First-principles data

Calculations on a neutral N vacancy (next to 6 Sc) in Sc5InN6 (space group C2/m) (24-atom cell) with DFT-PBE yield a computed widest band gap in the vicinity of the Fermi level of 0.403 eV and a computed E_gap (HOMO-LUMO) of 0.000 eV.